Calculated properties

| Compound | System | Method | Remark | Result |
|---|---|---|---|---|
| the reaction CHCO* → CH* + CO* on Ru(10-15) | - | r2SCAN+rVV10//rev-vdW-DF2 | not checked against measurements | surface reaction energy ΔE, each adsorbate in its own cell -0.86 eV |
| the reaction WOCl3* → WCl3* + O* on W(110) | - | RPBE//rev-vdW-DF2 | this method puts whole depositions too far uphill | surface reaction energy ΔE, each adsorbate in its own cell -0.35 eV |
| Ta(NH)I2* dissociation into TaI2* + NH* on the nitrogen-terminated (10-11) surface of ε-TaN | - | optB88-vdW//rev-vdW-DF2 | this method puts whole depositions too far uphill | surface reaction energy ΔE, each adsorbate in its own cell 0.46 eV |
| β-Si3N4(0001) with 6.0 NH2 and 6.0 NH per nm² | etch step (*N)2(*NH)Si(NH2) + HCl(g) → (*N)(*NH)SiCl(NH2) + *NH (HCl breaking the Si-N back bond (to *N)), 1.50 nm² cell | rev-vdW-DF2//r2SCAN+rVV10 | not checked against measurements | energy of the product relative to the separated reactants 0.57 eV |
| Al–F bond cleavage in Al(N(CH3)2)2F* to give Al(N(CH3)2)2* and F* on the Al-terminated (100) surface of RuAl | - | r2SCAN+rVV10//rev-vdW-DF2 | this method puts whole depositions too far uphill | surface reaction energy ΔE, each adsorbate in its own cell 1.19 eV |
| TiI2* → TiI* + I* on the Si/Ti-terminated C54-TiSi2(131) surface (lattice parameters a < b < c) | - | RPBE//rev-vdW-DF2 | this method puts whole depositions too far uphill | surface reaction energy ΔE, each adsorbate in its own cell 0.63 eV |
| elementary step Si2H6* + * → SiH3SiH2* + H* on NbSi2(10-12) with Si termination | - | rev-vdW-DF2 | not checked against measurements | surface reaction energy ΔE, each adsorbate in its own cell -1.02 eV |
| the reaction CCHCH2CCCH2CH2CO* + O* → CCHCHCCCH2CH2CO* + OH* on Ir(211) | - | RPBE//rev-vdW-DF2 | not checked against measurements | surface reaction energy ΔE, each adsorbate in its own cell -0.35 eV |
| a-WO3 surface (4.1 OH nm⁻²) representing the native oxide of tungsten | reaction butanal → C4H7O* + H* (by C-H scission), 1.46 nm² cell | r2SCAN+rVV10 | not checked against measurements; one patch of a glass that a learned potential made | energy change of reaction from isolated reactants to adsorbed products -0.39 eV |
| reaction Rh(cod)* + O* → Rh(cyclo[CH2CH2CHCHCH2CHCHCH])* + OH* on Rh(111) | cod: 1,5-cyclooctadiene | r2SCAN+rVV10//rev-vdW-DF2 | this method puts whole depositions too far uphill; the slab's lower magnetic state isn't used | surface reaction energy ΔE, each adsorbate in its own cell 0.38 eV |
| reaction Co(EtCp)* + H* → Co* + EtCpH* on Al/Co-terminated CoAl(110) | EtCpH: 1-ethylcyclopentadiene | optB88-vdW//rev-vdW-DF2 | this method puts whole depositions too far uphill; the program warned about an electronic state | surface reaction energy ΔE, each adsorbate in its own cell 1.06 eV |
| hydrogenated amorphous silicon carbonitride (SiCN:H) with 39% H (modelled as Si36N22C28H54) | reaction Si-N + HCl → Si-Cl + H-N of one molecule with one Si-N bond, mean over 3 typical bonds | rev-vdW-DF2 on r2SCAN+rVV10 geometries | the same calculation in r2SCAN+rVV10 missed its lab check on reaction energies; the glass is a bond-switching model; many such bonds gave no path | energy of the product minus that of the free molecule plus the empty glass -0.46 eV |
| the reaction SiF3N(CH3)2* → SiF2N(CH3)2* + F* on Si-terminated Mo3Si(110) | - | RPBE//rev-vdW-DF2 | not checked against measurements | surface reaction energy ΔE, each adsorbate in its own cell -0.64 eV |
| Si(100) (2×1) reconstructed surface with every dimer atom capped by one H | reaction Si-H* + HfCp2Cl2 → Si-Hf(C5H5)Cl2* + CpH (HfCp2Cl2 = dichlorobis(cyclopentadienyl)hafnium), 1.18 nm² cell | optB88-vdW//r2SCAN+rVV10 | not checked against measurements | energy change of reaction from isolated reactants to adsorbed products 0.57 eV; ΔEr for non-interacting reactants going to non-interacting products 0.70 eV; byproduct desorption energy, E_des 0.13 eV |
| amorphous HfO2 film surface with an areal OH density of 6.7/nm² | reaction O-H* + MoCl5 → O-MoCl4* + HCl at a full inhibitor layer of 3-hexyne (bound by hexyne + H* → C6H11*; 2.5 per nm²), 1.19 nm² cell | rev-vdW-DF2//r2SCAN+rVV10 | not checked against measurements; one patch of a glass that a learned potential made | ΔEr for non-interacting reactants going to non-interacting products 0.04 eV |
| the reaction CH3CHCH2N(CH3)CH3* → CH3CHCH2* + N(CH3)2* on Al-terminated θ-CuAl2(001) | - | RPBE//rev-vdW-DF2 | not checked against measurements | surface reaction energy ΔE, each adsorbate in its own cell -0.40 eV |